Calculated properties

a collision-limit estimate on ωB97M-V//PBE0-D3(BJ) gives the gas-phase reaction [InMe2(NEt2)]2 → 2 InMe2(NEt2) (remark: not checked against measurements) a log10 of an upper bound on the high-pressure rate constant in s⁻¹ (200 °C) of -2.5, a log10 of an upper bound on the high-pressure rate constant in s⁻¹ (300 °C) of 1.4 and a log10 of an upper bound on the high-pressure rate constant in s⁻¹ (400 °C) of 4.1.
HSE06 hybrid DFT predicts that near-interface V_O in a HfO$_{2}$/SiO$_{2}$/Si(110) heterostructure (1.5 Å deep in amorphous HfO$_{2}$ from its first interface with SiO$_{2}$, interface 2, site bonded to 3 Hf) (remark: one site in one model; a lower structure may be missing; this method missed its lab check) has a transition level above valence band of Si (+2/+1) of 0.22 eV, a transition level below conduction band of Si (+2/+1) of 0.90 eV, a transition level above valence band of amorphous SiO2 (+2/+1) of 3.94 eV, a transition level below conduction band of amorphous SiO2 (+2/+1) of 3.54 eV, a transition level above valence band of amorphous HfO2 (+2/+1) of 3.03 eV and a transition level below conduction band of amorphous HfO2 (+2/+1) of 2.52 eV.
ωB97M-V//ωB97X-D3(BJ) gives the gas-phase dissociative ionization e⁻ + CH2=CF → CH2C⁺ + F + 2 e⁻ (parent molecule: 1-fluorovinyl radical) (remark: not checked against measurements) a thermochemical threshold energy at 0 K of 15.01 eV.
rev-vdW-DF2//r²SCAN+rVV10 gives the reaction [C2H3O2]* + Ru(EtCp)2 → EtCp* + [C2H3O2]Ru(EtCp) (Ru(EtCp)2 = bis(ethylcyclopentadienyl)ruthenium) at a full inhibitor layer of acetic acid (bound by AcOH + NH2* → C2H3O2* + NH3; 4.3 per nm²), less one molecule per cell, on amorphous Si$_{3}$N$_{4}$ surface with 4.3 NH$_{2}$ nm⁻² and 4.3 NH nm⁻² (lateral cell area: 1.16 nm²) (remark: not checked against measurements; from a constrained structure, not a true saddle; its edge-sharing tetrahedra may be unusually reactive; one patch of a glass that a learned potential made; the slab has a lower form) a transition-state energy (relative to the separated reactants) of 4.32 eV and an activation barrier (from the adsorbed state) of 5.13 eV.